| formula | symmetry | theory | energy of formation [eV per atom] |
|---|---|---|---|
| Zr6Ru5Zn | Immm | r²SCAN | -0.62 |
| monoclinic BaAg2MgF6 | P21/c, monoclinic | r²SCAN | -2.80 |
| BaMg2Si2 | P21/m | r²SCAN | -0.35 |
| tetragonal Li2CaGdF8 | I-4, tetragonal | r²SCAN | -3.52 |
| tetragonal Ca2Pt3AuGa4 | P-4m2, tetragonal | r²SCAN | -0.86 |
| trigonal Na2BaCoV2O8 | P-3, trigonal | r²SCAN+U | -2.45 |
| monoclinic NpTaO4 | P2/c, monoclinic | r²SCAN | -3.37 |
| cubic Sr4As3 | I-43d, cubic | r²SCAN+rVV10 | -1.32 |
| rhombohedral La6RhIrPt2 | R3, rhombohedral | r²SCAN | -0.86 |
| LaRu2Zn3 | P6/mmm | r²SCAN | -0.19 |
| WMoTeSe3 | P3m1 | r²SCAN+rVV10 | -0.55 |
| trigonal ScMgAu2Al2 | P-3m1, trigonal | r²SCAN | -0.65 |
| cubic VAl12 | Im-3, cubic | r²SCAN | -0.07 |
| triclinic RbCuAuBr6 | P1, triclinic | r²SCAN+U+rVV10 | -0.65 |
| monoclinic Mg5Ag5Ga2 | C2/m, monoclinic | r²SCAN | -0.14 |
| hexagonal ScZrRh6 | P63/mmc, hexagonal | r²SCAN | -0.66 |
| monoclinic KLiP2O6 | C2/c, monoclinic | r²SCAN | -2.46 |
| trigonal ErHBrCl | P-3m1, trigonal | r²SCAN+rVV10 | -1.94 |
| hexagonal Ba4Sr5 | P63/mcm, hexagonal | r²SCAN | 0.01 |
| CaRh3O6 | P21/m | r²SCAN | -1.37 |
| monoclinic Na2CdGe2S6 | Cc, monoclinic | r²SCAN | -0.82 |
| CuCo2Br6 | C2/c | r²SCAN+U+rVV10 | -0.51 |
| AgScCr2O8 | I-4m2 | r²SCAN | -2.00 |
| cubic K2SiCl6 | Fm-3m, cubic | r²SCAN+rVV10 | -1.83 |
| monoclinic Ca2CuRhO6 | P21/c, monoclinic | r²SCAN | -1.76 |
| YMgGa4 | P-6m2 | r²SCAN | -0.44 |
| monoclinic SmErNCl3 | C2/m, monoclinic | r²SCAN+rVV10 | -2.53 |
| triclinic V4O3F9 | P1, triclinic | r²SCAN+U | -2.96 |
| tetragonal Ra4SrBr10 | I4/m, tetragonal | r²SCAN+rVV10 | -2.46 |
| orthorhombic CsCuAlF6 | Imma, orthorhombic | r²SCAN+U | -3.10 |
| AcGa2BO6 | C2/c | r²SCAN | -2.65 |
| tetragonal Ca3Bi5 | I-4m2, tetragonal | r²SCAN+rVV10 | -0.62 |